Relaxed structures from a DFT study of the Ti vacancy on Si/Ti-terminated C54 TiSi2(100)

They can include metastable forms and reference structures, such as a clean host or a free molecule. Learned potentials proposed many of the starting structures, and made any amorphous part.

A slab (Si64Ti31), relaxed in r2SCAN with the first 36 atoms held:
95
Lattice="11.8455 0 0 0.4161 11.8382 0 0 0 23" pbc="T T F"
Si 2.033 0.962 6.5
Si 7.956 0.962 6.5
Ti 0.104 2.96 6.5
Ti 6.027 2.96 6.5
Si 4.098 4.957 6.5
Si 10.021 4.957 6.5
Si 2.241 6.881 6.5
Si 8.164 6.881 6.5
Ti 0.312 8.879 6.5
Ti 6.235 8.879 6.5
Si 4.306 10.876 6.5
Si 10.229 10.876 6.5
Ti 0 0 7.695
Ti 5.923 0 7.695
Si 3.994 1.998 7.695
Si 9.917 1.998 7.695
Si 2.137 3.921 7.695
Si 8.06 3.921 7.695
Ti 0.208 5.919 7.695
Ti 6.131 5.919 7.695
Si 4.202 7.917 7.695
Si 10.125 7.917 7.695
Si 2.345 9.84 7.695
Si 8.268 9.84 7.695
Ti 2.961 0 8.889
Ti 8.884 0 8.889
Si 1.033 1.998 8.889
Si 6.955 1.998 8.889
Si 5.098 3.921 8.889
Si 11.021 3.921 8.889
Ti 3.169 5.919 8.889
Ti 9.092 5.919 8.889
Si 1.241 7.917 8.889
Si 7.163 7.917 8.889
Si 5.306 9.84 8.889
Si 11.229 9.84 8.889
Si 5.018 0.988 10.042
Si 11.145 6.903 10.044
Si 7.253 10.855 10.047
Si 10.941 0.973 10.069
Ti 3.055 2.964 10.102
Ti 8.987 2.952 10.076
Si 1.12 4.934 10.072
Si 7.034 4.946 10.066
Si 5.221 6.901 10.065
Ti 3.278 8.887 10.053
Ti 9.193 8.876 10.068
Si 1.327 10.84 10.052
Si 1.989 0.93 11.248
Si 7.924 0.904 11.284
Si 4.079 4.981 11.269
Si 10.046 5.009 11.271
Si 2.253 6.862 11.267
Si 8.137 6.859 11.266
Ti 6.242 8.903 11.321
Ti 12.15 8.864 11.325
Si 4.321 10.909 11.263
Si 10.251 10.883 11.264
Ti 0.124 2.956 11.369
Ti 6.015 2.981 11.358
Si 4.009 1.83 12.305
Si 9.771 1.98 12.361
Si 8.235 3.913 12.363
Si 4.13 7.968 12.414
Si 2.419 9.828 12.407
Si 2.095 4.043 12.52
Ti 6.088 5.87 12.534
Ti 12.05 5.958 12.469
Si 10.095 7.886 12.488
Si 8.311 9.867 12.472
Ti 0.433 11.816 12.51
Ti 6.345 11.809 12.52
Si 1.459 1.951 13.576
Si 7.284 7.884 13.599
Ti 9.02 0.003 13.705
Si 4.666 3.885 13.697
Ti 8.983 5.92 13.676
Ti 3.182 5.999 13.668
Si 1.309 7.883 13.68
Si 11.126 9.846 13.659
Ti 3.416 11.783 13.683
Si 5.287 9.889 13.776
Si 7.04 1.473 14.347
Si 11.097 1.739 14.323
Si 6.979 4.235 14.332
Si 11.017 4.449 14.251
Si 4.706 1.599 14.632
Si 5.181 7.329 14.565
Si 1.397 10.445 14.586
Ti 9.019 2.964 14.717
Si 7.429 10.667 14.712
Ti 9.205 8.842 14.803
Ti 3.275 8.88 14.808
Si 10.976 6.975 14.892
Si 1.094 5.66 15.035

A slab (Si64Ti31), relaxed in r2SCAN with the first 36 atoms held:
95
Lattice="11.8455 0 0 0.4161 11.8382 0 0 0 23" pbc="T T F"
Si 2.033 0.962 6.5
Si 7.956 0.962 6.5
Ti 0.104 2.96 6.5
Ti 6.027 2.96 6.5
Si 4.098 4.957 6.5
Si 10.021 4.957 6.5
Si 2.241 6.881 6.5
Si 8.164 6.881 6.5
Ti 0.312 8.879 6.5
Ti 6.235 8.879 6.5
Si 4.306 10.876 6.5
Si 10.229 10.876 6.5
Ti 0 0 7.695
Ti 5.923 0 7.695
Si 3.994 1.998 7.695
Si 9.917 1.998 7.695
Si 2.137 3.921 7.695
Si 8.06 3.921 7.695
Ti 0.208 5.919 7.695
Ti 6.131 5.919 7.695
Si 4.202 7.917 7.695
Si 10.125 7.917 7.695
Si 2.345 9.84 7.695
Si 8.268 9.84 7.695
Ti 2.961 0 8.889
Ti 8.884 0 8.889
Si 1.033 1.998 8.889
Si 6.955 1.998 8.889
Si 5.098 3.921 8.889
Si 11.021 3.921 8.889
Ti 3.169 5.919 8.889
Ti 9.092 5.919 8.889
Si 1.241 7.917 8.889
Si 7.163 7.917 8.889
Si 5.306 9.84 8.889
Si 11.229 9.84 8.889
Si 5.031 0.973 10.019
Si 10.929 0.991 10.082
Ti 3.043 2.97 10.1
Ti 8.983 2.968 10.079
Si 7.038 4.939 10.075
Si 1.115 4.952 10.081
Si 5.227 6.88 10.059
Si 11.136 6.897 10.061
Ti 3.28 8.881 10.059
Ti 9.197 8.895 10.065
Si 1.329 10.83 10.051
Si 7.259 10.866 10.055
Si 1.903 0.945 11.212
Si 7.957 0.929 11.28
Si 4.088 4.954 11.331
Si 9.995 4.99 11.315
Si 2.266 6.875 11.265
Si 8.158 6.887 11.268
Ti 0.318 8.88 11.341
Ti 6.254 8.893 11.305
Si 4.349 10.897 11.257
Si 10.252 10.902 11.286
Ti 0.109 2.979 11.383
Ti 6.003 2.951 11.372
Si 3.914 1.75 12.157
Si 9.747 2.075 12.382
Ti 6.146 5.898 12.448
Ti 12.04 5.981 12.447
Si 4.219 7.905 12.415
Si 2.456 9.843 12.395
Si 8.039 3.953 12.514
Si 10.089 7.93 12.473
Si 8.337 9.844 12.452
Ti 6.372 11.826 12.499
Si 2.073 4.061 12.556
Ti 0.434 11.813 12.557
Si 1.438 1.957 13.603
Ti 8.999 0.032 13.701
Ti 3.149 6.037 13.668
Ti 8.984 5.984 13.675
Si 1.332 7.889 13.68
Si 7.098 7.945 13.715
Si 5.286 9.863 13.654
Si 11.139 9.851 13.724
Ti 3.454 11.798 13.7
Si 7.152 1.877 13.763
Si 4.856 4.165 13.894
Si 11.02 4.448 14.164
Si 4.821 1.813 14.324
Si 11.031 1.806 14.357
Si 1.513 10.303 14.608
Si 7.416 10.588 14.617
Ti 8.959 3.155 14.803
Ti 3.442 8.685 14.795
Ti 9.184 8.82 14.804
Si 6.946 4.849 14.876
Si 5.333 6.646 14.93
Si 11.003 7.023 14.855
Si 1.076 5.671 15.041

A slab (Si64Ti31), relaxed in r2SCAN with the first 36 atoms held:
95
Lattice="11.8455 0 0 0.4161 11.8382 0 0 0 23" pbc="T T F"
Si 2.033 0.962 6.5
Si 7.956 0.962 6.5
Ti 0.104 2.96 6.5
Ti 6.027 2.96 6.5
Si 4.098 4.957 6.5
Si 10.021 4.957 6.5
Si 2.241 6.881 6.5
Si 8.164 6.881 6.5
Ti 0.312 8.879 6.5
Ti 6.235 8.879 6.5
Si 4.306 10.876 6.5
Si 10.229 10.876 6.5
Ti 0 0 7.695
Ti 5.923 0 7.695
Si 3.994 1.998 7.695
Si 9.917 1.998 7.695
Si 2.137 3.921 7.695
Si 8.06 3.921 7.695
Ti 0.208 5.919 7.695
Ti 6.131 5.919 7.695
Si 4.202 7.917 7.695
Si 10.125 7.917 7.695
Si 2.345 9.84 7.695
Si 8.268 9.84 7.695
Ti 2.961 0 8.889
Ti 8.884 0 8.889
Si 1.033 1.998 8.889
Si 6.955 1.998 8.889
Si 5.098 3.921 8.889
Si 11.021 3.921 8.889
Ti 3.169 5.919 8.889
Ti 9.092 5.919 8.889
Si 1.241 7.917 8.889
Si 7.163 7.917 8.889
Si 5.306 9.84 8.889
Si 11.229 9.84 8.889
Si 5.021 0.948 10.047
Si 1.109 4.962 10.037
Si 10.933 0.976 10.073
Ti 3.069 2.943 10.062
Ti 8.983 2.962 10.071
Si 7.04 4.97 10.062
Si 5.209 6.904 10.065
Si 11.134 6.899 10.069
Ti 3.272 8.873 10.086
Ti 9.201 8.88 10.079
Si 7.26 10.845 10.066
Si 1.328 10.863 10.079
Si 7.951 0.943 11.273
Si 2.012 0.972 11.293
Ti 6.025 2.947 11.274
Ti 11.927 2.988 11.305
Si 4.113 4.936 11.271
Si 10.003 4.978 11.268
Si 2.26 6.855 11.299
Si 8.185 6.861 11.307
Si 4.302 10.9 11.274
Si 10.235 10.911 11.299
Ti 0.321 8.875 11.357
Ti 6.224 8.873 11.352
Si 4.062 1.877 12.413
Si 9.827 2.055 12.447
Si 2.115 3.994 12.351
Ti 12.038 5.923 12.43
Si 2.451 9.815 12.442
Si 8.379 9.791 12.426
Si 8.03 3.939 12.451
Ti 6.098 5.941 12.452
Si 4.185 7.868 12.533
Si 10.12 7.899 12.523
Ti 6.366 11.767 12.473
Ti 0.011 0.008 12.586
Si 6.951 1.981 13.6
Si 1.011 2.089 13.588
Si 5.259 3.862 13.621
Ti 8.79 0.033 13.681
Ti 2.91 0.058 13.696
Ti 3.157 5.819 13.72
Ti 9.131 5.859 13.677
Si 5.087 9.974 13.695
Si 11.071 3.939 13.845
Si 1.344 7.743 13.783
Si 11.054 9.952 13.753
Si 7.221 7.699 13.873
Si 3.106 2.969 14.434
Si 7.293 10.339 14.527
Si 10.734 1.442 14.631
Si 1.441 10.336 14.59
Ti 8.831 3.125 14.777
Ti 9.214 8.788 14.839
Si 6.933 5.158 14.876
Si 5.24 6.899 14.944
Si 11.113 7.072 14.884
Ti 3.337 8.732 14.859
Si 0.936 5.402 14.951

A slab (Si64Ti31), relaxed in r2SCAN with the first 36 atoms held:
95
Lattice="11.8455 0 0 0.4161 11.8382 0 0 0 23" pbc="T T F"
Si 2.033 0.962 6.5
Si 7.956 0.962 6.5
Ti 0.104 2.96 6.5
Ti 6.027 2.96 6.5
Si 4.098 4.957 6.5
Si 10.021 4.957 6.5
Si 2.241 6.881 6.5
Si 8.164 6.881 6.5
Ti 0.312 8.879 6.5
Ti 6.235 8.879 6.5
Si 4.306 10.876 6.5
Si 10.229 10.876 6.5
Ti 0 0 7.695
Ti 5.923 0 7.695
Si 3.994 1.998 7.695
Si 9.917 1.998 7.695
Si 2.137 3.921 7.695
Si 8.06 3.921 7.695
Ti 0.208 5.919 7.695
Ti 6.131 5.919 7.695
Si 4.202 7.917 7.695
Si 10.125 7.917 7.695
Si 2.345 9.84 7.695
Si 8.268 9.84 7.695
Ti 2.961 0 8.889
Ti 8.884 0 8.889
Si 1.033 1.998 8.889
Si 6.955 1.998 8.889
Si 5.098 3.921 8.889
Si 11.021 3.921 8.889
Ti 3.169 5.919 8.889
Ti 9.092 5.919 8.889
Si 1.241 7.917 8.889
Si 7.163 7.917 8.889
Si 5.306 9.84 8.889
Si 11.229 9.84 8.889
Si 5.011 0.957 10.041
Si 7.038 4.972 10.047
Si 10.93 0.966 10.081
Ti 3.072 2.944 10.078
Ti 8.979 2.965 10.065
Si 1.114 4.947 10.065
Si 5.214 6.883 10.069
Si 11.145 6.909 10.067
Ti 3.273 8.872 10.074
Ti 9.2 8.88 10.075
Si 1.331 10.863 10.077
Si 7.26 10.851 10.063
Ti 6.022 2.964 11.22
Si 10.033 4.998 11.24
Si 7.924 0.937 11.291
Si 2.016 0.955 11.299
Ti 11.926 2.972 11.335
Si 4.092 4.939 11.302
Si 2.265 6.844 11.292
Si 8.165 6.848 11.294
Ti 6.248 8.868 11.318
Si 4.319 10.91 11.264
Si 10.229 10.899 11.298
Ti 0.328 8.879 11.357
Si 4.03 1.947 12.433
Si 9.775 2.035 12.435
Si 2.112 3.974 12.447
Si 8.104 3.96 12.38
Si 10.063 7.937 12.436
Si 2.483 9.8 12.416
Ti 5.925 0.003 12.504
Ti 6.11 5.881 12.473
Ti 12.034 5.94 12.502
Si 4.214 7.851 12.473
Si 8.286 9.833 12.513
Ti 0.425 11.827 12.582
Si 5.207 9.907 13.595
Ti 2.926 0.014 13.687
Ti 8.909 0.004 13.699
Si 1.06 2.05 13.669
Si 6.114 3.386 13.733
Si 10.874 3.904 13.671
Ti 3.22 5.862 13.672
Ti 9.19 5.907 13.661
Si 1.45 7.751 13.76
Si 7.242 7.753 13.751
Si 11.076 9.886 13.751
Si 3.124 2.935 14.46
Si 6.913 1.223 14.642
Si 10.77 1.557 14.629
Si 11.102 7.301 14.593
Si 1.458 10.286 14.56
Ti 8.656 3.067 14.704
Ti 3.434 8.782 14.831
Ti 9.149 8.837 14.838
Si 7.029 5.282 14.916
Si 5.288 6.911 14.88
Si 7.353 10.603 14.867
Si 4.949 0.06 15.133

A slab (Si64Ti31), relaxed in r2SCAN with the first 36 atoms held:
95
Lattice="11.8455 0 0 0.4161 11.8382 0 0 0 23" pbc="T T F"
Si 2.033 0.962 6.5
Si 7.956 0.962 6.5
Ti 0.104 2.96 6.5
Ti 6.027 2.96 6.5
Si 4.098 4.957 6.5
Si 10.021 4.957 6.5
Si 2.241 6.881 6.5
Si 8.164 6.881 6.5
Ti 0.312 8.879 6.5
Ti 6.235 8.879 6.5
Si 4.306 10.876 6.5
Si 10.229 10.876 6.5
Ti 0 0 7.695
Ti 5.923 0 7.695
Si 3.994 1.998 7.695
Si 9.917 1.998 7.695
Si 2.137 3.921 7.695
Si 8.06 3.921 7.695
Ti 0.208 5.919 7.695
Ti 6.131 5.919 7.695
Si 4.202 7.917 7.695
Si 10.125 7.917 7.695
Si 2.345 9.84 7.695
Si 8.268 9.84 7.695
Ti 2.961 0 8.889
Ti 8.884 0 8.889
Si 1.033 1.998 8.889
Si 6.955 1.998 8.889
Si 5.098 3.921 8.889
Si 11.021 3.921 8.889
Ti 3.169 5.919 8.889
Ti 9.092 5.919 8.889
Si 1.241 7.917 8.889
Si 7.163 7.917 8.889
Si 5.306 9.84 8.889
Si 11.229 9.84 8.889
Si 5.03 0.963 10.032
Si 1.098 4.963 10.049
Si 5.226 6.905 10.044
Si 1.329 10.826 10.044
Si 10.931 0.992 10.077
Ti 3.057 2.961 10.082
Ti 8.985 2.967 10.085
Si 7.044 4.933 10.072
Si 11.139 6.896 10.074
Ti 3.277 8.872 10.071
Ti 9.196 8.894 10.07
Si 7.255 10.864 10.067
Si 1.925 0.922 11.216
Si 7.959 0.943 11.287
Si 4.164 4.985 11.263
Si 9.998 4.986 11.297
Si 2.237 6.863 11.269
Si 8.175 6.864 11.282
Ti 0.323 8.885 11.345
Ti 6.244 8.872 11.317
Si 4.331 10.895 11.255
Si 10.243 10.916 11.294
Ti 6.007 2.946 11.356
Ti 0.104 2.971 11.365
Si 3.884 1.815 12.188
Si 2.198 4.082 12.254
Si 9.815 2.064 12.43
Si 10.057 7.944 12.443
Si 2.438 9.836 12.425
Ti 5.933 0.003 12.493
Si 8.026 3.942 12.524
Ti 6.152 5.92 12.455
Ti 12.038 5.938 12.508
Si 4.216 7.878 12.467
Si 8.341 9.823 12.455
Ti 0.012 0.023 12.602
Si 5.217 9.899 13.633
Ti 8.93 0.015 13.689
Si 7.11 1.902 13.718
Si 1.341 1.956 13.747
Ti 9.098 5.936 13.676
Ti 3.105 5.966 13.665
Si 1.355 7.904 13.695
Ti 3.429 11.83 13.676
Si 10.904 4.045 13.788
Si 7.134 7.812 13.828
Si 11.147 9.868 13.756
Si 4.933 4.193 13.923
Si 4.795 1.839 14.352
Si 1.398 4.224 14.489
Si 10.861 1.55 14.554
Si 11.055 7.278 14.62
Si 7.337 10.536 14.582
Si 1.521 10.357 14.653
Ti 3.424 8.726 14.82
Ti 9.154 8.867 14.819
Ti 8.896 3.092 14.852
Si 6.994 5.002 14.891
Si 5.243 6.697 14.945

A slab (Si64Ti31), relaxed in r2SCAN with the first 36 atoms held:
95
Lattice="11.8455 0 0 0.4161 11.8382 0 0 0 23" pbc="T T F"
Si 2.033 0.962 6.5
Si 7.956 0.962 6.5
Ti 0.104 2.96 6.5
Ti 6.027 2.96 6.5
Si 4.098 4.957 6.5
Si 10.021 4.957 6.5
Si 2.241 6.881 6.5
Si 8.164 6.881 6.5
Ti 0.312 8.879 6.5
Ti 6.235 8.879 6.5
Si 4.306 10.876 6.5
Si 10.229 10.876 6.5
Ti 0 0 7.695
Ti 5.923 0 7.695
Si 3.994 1.998 7.695
Si 9.917 1.998 7.695
Si 2.137 3.921 7.695
Si 8.06 3.921 7.695
Ti 0.208 5.919 7.695
Ti 6.131 5.919 7.695
Si 4.202 7.917 7.695
Si 10.125 7.917 7.695
Si 2.345 9.84 7.695
Si 8.268 9.84 7.695
Ti 2.961 0 8.889
Ti 8.884 0 8.889
Si 1.033 1.998 8.889
Si 6.955 1.998 8.889
Si 5.098 3.921 8.889
Si 11.021 3.921 8.889
Ti 3.169 5.919 8.889
Ti 9.092 5.919 8.889
Si 1.241 7.917 8.889
Si 7.163 7.917 8.889
Si 5.306 9.84 8.889
Si 11.229 9.84 8.889
Si 1.103 4.945 10.05
Si 5.224 6.908 10.043
Si 7.256 10.864 10.042
Si 5.003 0.975 10.06
Si 10.939 0.987 10.086
Ti 3.071 2.947 10.105
Ti 8.989 2.978 10.08
Si 7.045 4.938 10.073
Si 11.136 6.886 10.07
Ti 3.275 8.862 10.06
Ti 9.202 8.891 10.063
Si 1.324 10.857 10.074
Si 4.166 4.981 11.235
Si 2.038 0.932 11.282
Si 7.96 0.914 11.261
Ti 6.01 2.933 11.334
Si 9.983 4.994 11.336
Si 2.246 6.851 11.264
Si 8.142 6.898 11.274
Ti 0.311 8.859 11.341
Ti 6.243 8.894 11.308
Si 4.301 10.885 11.266
Si 10.258 10.902 11.278
Ti 11.943 2.96 11.396
Si 2.172 4.094 12.272
Si 9.698 2.09 12.393
Ti 6.141 5.928 12.438
Si 4.21 7.864 12.439
Si 10.046 7.932 12.441
Si 2.456 9.766 12.402
Ti 6.347 11.827 12.414
Si 4.038 1.906 12.547
Si 8.036 3.969 12.495
Ti 12.033 5.961 12.508
Si 8.289 9.874 12.483
Ti 0.045 0.02 12.584
Si 4.819 4.015 13.589
Si 5.278 9.927 13.643
Ti 9.012 0.01 13.661
Si 1.423 1.996 13.7
Ti 3.127 5.952 13.679
Ti 8.954 5.982 13.717
Si 7.072 7.969 13.72
Si 11.13 9.84 13.696
Ti 3.364 11.758 13.666
Si 1.338 7.847 13.769
Si 6.953 1.609 14.032
Si 10.862 4.268 14.015
Si 10.918 1.699 14.378
Si 1.37 4.273 14.529
Si 10.969 7.24 14.64
Si 1.495 10.26 14.594
Ti 8.821 3.052 14.777
Si 6.771 4.703 14.807
Ti 3.483 8.675 14.79
Ti 9.106 8.926 14.797
Si 7.399 10.878 14.838
Si 5.368 6.666 14.915
Si 5.054 0.364 14.954

A slab (Si64Ti31), relaxed in r2SCAN with the first 36 atoms held:
95
Lattice="11.8455 0 0 0.4161 11.8382 0 0 0 23" pbc="T T F"
Si 2.033 0.962 6.5
Si 7.956 0.962 6.5
Ti 0.104 2.96 6.5
Ti 6.027 2.96 6.5
Si 4.098 4.957 6.5
Si 10.021 4.957 6.5
Si 2.241 6.881 6.5
Si 8.164 6.881 6.5
Ti 0.312 8.879 6.5
Ti 6.235 8.879 6.5
Si 4.306 10.876 6.5
Si 10.229 10.876 6.5
Ti 0 0 7.695
Ti 5.923 0 7.695
Si 3.994 1.998 7.695
Si 9.917 1.998 7.695
Si 2.137 3.921 7.695
Si 8.06 3.921 7.695
Ti 0.208 5.919 7.695
Ti 6.131 5.919 7.695
Si 4.202 7.917 7.695
Si 10.125 7.917 7.695
Si 2.345 9.84 7.695
Si 8.268 9.84 7.695
Ti 2.961 0 8.889
Ti 8.884 0 8.889
Si 1.033 1.998 8.889
Si 6.955 1.998 8.889
Si 5.098 3.921 8.889
Si 11.021 3.921 8.889
Ti 3.169 5.919 8.889
Ti 9.092 5.919 8.889
Si 1.241 7.917 8.889
Si 7.163 7.917 8.889
Si 5.306 9.84 8.889
Si 11.229 9.84 8.889
Si 1.105 4.962 10.037
Si 5.224 6.894 10.05
Si 1.308 10.845 10.024
Si 5.019 0.983 10.051
Si 10.932 0.979 10.072
Ti 3.061 2.98 10.075
Ti 8.987 2.959 10.086
Si 7.044 4.933 10.076
Si 11.145 6.899 10.082
Ti 3.267 8.885 10.063
Ti 9.197 8.89 10.072
Si 7.255 10.888 10.06
Si 1.976 0.906 11.201
Ti 6.219 8.899 11.235
Si 7.948 0.937 11.309
Ti 0.105 2.968 11.324
Si 4.194 4.98 11.289
Si 10.035 4.993 11.303
Si 8.149 6.836 11.279
Si 2.237 6.871 11.257
Si 4.38 10.88 11.307
Si 10.246 10.912 11.31
Ti 6.043 2.956 11.373
Ti 0.329 8.88 11.388
Si 3.907 1.918 12.222
Si 2.169 4.091 12.275
Si 2.412 9.969 12.315
Si 4.239 7.819 12.357
Si 9.979 7.947 12.413
Si 8.291 9.848 12.433
Ti 5.898 0.022 12.517
Si 9.875 1.991 12.459
Si 8.121 3.881 12.524
Ti 6.192 5.906 12.598
Ti 0.232 5.974 12.553
Ti 0.45 11.833 12.582
Ti 2.916 0.134 13.637
Si 1.24 2.065 13.623
Si 6.751 8.346 13.606
Si 11.019 3.929 13.747
Ti 3.158 5.947 13.681
Ti 9.189 5.889 13.701
Si 1.546 7.978 13.698
Ti 9.281 11.803 13.732
Si 7.092 1.859 13.759
Si 4.893 4.074 13.849
Si 11.126 9.927 13.874
Ti 4.534 9.651 14.058
Si 4.766 1.764 14.427
Si 11.115 7.454 14.489
Si 10.891 1.345 14.616
Si 1.482 4.264 14.58
Si 1.726 10.23 14.608
Si 7.087 10.55 14.598
Si 7.127 4.549 14.747
Ti 9.019 2.93 14.835
Ti 9.021 8.81 14.793
Si 5.042 7.152 14.87
Si 7.346 6.824 15.335

A slab (Si96Ti47), relaxed in r2SCAN with the first 54 atoms held:
143
Lattice="11.4295 -11.8382 0 6.3389 11.8382 0 0 0 23" pbc="T T F"
Ti 11.534 -8.879 6.5
Si 9.605 -6.881 6.5
Si 7.747 -4.957 6.5
Si 13.67 -4.957 6.5
Ti 5.819 -2.96 6.5
Ti 11.742 -2.96 6.5
Si 3.89 -0.962 6.5
Si 9.813 -0.962 6.5
Si 15.735 -0.962 6.5
Si 2.033 0.962 6.5
Si 7.956 0.962 6.5
Si 13.878 0.962 6.5
Ti 6.027 2.96 6.5
Ti 11.95 2.96 6.5
Si 4.098 4.957 6.5
Si 10.021 4.957 6.5
Si 8.164 6.881 6.5
Ti 6.235 8.879 6.5
Si 9.501 -9.84 7.695
Si 7.643 -7.917 7.695
Ti 5.715 -5.919 7.695
Ti 11.637 -5.919 7.695
Si 3.786 -3.921 7.695
Si 9.709 -3.921 7.695
Si 15.631 -3.921 7.695
Si 1.929 -1.998 7.695
Si 7.851 -1.998 7.695
Si 13.774 -1.998 7.695
Ti 0 0 7.695
Ti 5.923 0 7.695
Ti 11.845 0 7.695
Si 3.994 1.998 7.695
Si 9.917 1.998 7.695
Si 2.137 3.921 7.695
Si 8.06 3.921 7.695
Ti 6.131 5.919 7.695
Si 12.462 -9.84 8.889
Si 10.605 -7.917 8.889
Ti 8.676 -5.919 8.889
Si 6.747 -3.921 8.889
Si 12.67 -3.921 8.889
Si 4.89 -1.998 8.889
Si 10.813 -1.998 8.889
Ti 2.961 0 8.889
Ti 8.884 0 8.889
Ti 14.807 0 8.889
Si 6.955 1.998 8.889
Si 12.878 1.998 8.889
Si 5.098 3.921 8.889
Si 11.021 3.921 8.889
Ti 3.169 5.919 8.889
Ti 9.092 5.919 8.889
Si 7.163 7.917 8.889
Si 5.306 9.84 8.889
Si 6.836 -0.977 10.043
Si 12.951 4.943 10.036
Si 5.217 6.901 10.043
Si 10.519 -10.855 10.069
Ti 8.585 -8.886 10.111
Si 12.554 -6.907 10.084
Si 4.798 -4.955 10.072
Si 10.726 -4.92 10.058
Ti 2.857 -2.961 10.053
Ti 8.781 -2.951 10.08
Ti 14.702 -2.977 10.07
Si 12.754 -0.982 10.077
Si 5.006 0.966 10.056
Si 10.939 0.982 10.083
Ti 3.071 2.949 10.067
Ti 8.987 2.969 10.076
Si 7.049 4.942 10.053
Si 7.256 10.869 10.064
Si 9.688 -6.853 11.246
Si 7.723 -4.978 11.264
Si 13.661 -4.992 11.278
Ti 5.821 -2.952 11.315
Si 3.877 -0.96 11.271
Si 15.735 -0.95 11.271
Si 9.835 -0.93 11.284
Si 2.053 0.942 11.304
Si 7.947 0.93 11.271
Si 13.882 0.928 11.284
Ti 6.026 2.962 11.3
Si 4.115 4.989 11.262
Si 9.987 4.983 11.299
Si 8.158 6.873 11.276
Ti 6.232 8.872 11.313
Ti 11.53 -8.891 11.382
Ti 11.74 -2.97 11.353
Ti 11.951 2.961 11.371
Si 7.675 -7.735 12.258
Si 9.618 -3.879 12.427
Si 13.897 -2.085 12.416
Ti 5.921 -0.019 12.437
Si 9.764 2.068 12.4
Si 2.342 3.839 12.369
Ti 6.135 5.919 12.443
Si 10.036 7.949 12.405
Ti 6.345 11.824 12.439
Si 1.941 -2.006 12.469
Si 7.846 -1.936 12.475
Si 4.02 1.946 12.476
Si 8.022 3.957 12.502
Ti 12.027 5.929 12.501
Si 4.201 7.832 12.475
Ti 11.622 -5.889 12.552
Ti 11.877 0.032 12.59
Si 15.883 1.887 12.553
Si 10.231 -7.87 13.606
Si 6.853 -3.959 13.624
Si 16.678 -1.925 13.648
Ti 14.509 -5.964 13.69
Ti 8.639 -5.877 13.687
Si 10.677 -1.949 13.722
Ti 14.791 -0.083 13.676
Ti 3.026 -0.044 13.652
Ti 8.939 0.021 13.672
Si 7.016 1.869 13.707
Si 13.251 1.996 13.692
Ti 9.077 5.946 13.671
Si 12.788 -3.995 13.77
Si 4.924 -1.945 13.812
Si 5.026 4.053 13.761
Si 7.135 7.866 13.761
Si 10.9 4.099 13.854
Si 1.033 1.511 14.188
Si 12.493 -7.72 14.34
Si 10.883 1.621 14.463
Si 13.234 4.262 14.521
Si 4.706 -4.487 14.557
Si 10.543 -4.428 14.629
Si 12.909 -1.559 14.583
Ti 14.882 -3.138 14.811
Ti 2.8 -2.902 14.786
Ti 8.631 -2.791 14.83
Ti 3.156 2.775 14.769
Ti 8.847 3.076 14.812
Si 7.337 10.756 14.839
Si 6.79 -0.804 14.913
Si 5.116 0.957 14.862
Si 6.962 4.977 14.883
Si 5.265 6.701 14.891
Si 16.881 0.325 15.008
